Crystal & Space group & Functional & Atomic volume [Å³ per atom] \\
\hline
Mg6Ni16Si7 & Fm-3m & r2SCAN & 12.1 \\